{"compound": "ScGaO3", "space_group": "C2/m", "method": "DFT (PBE)", "volume [Å³ per atom]": 12.2}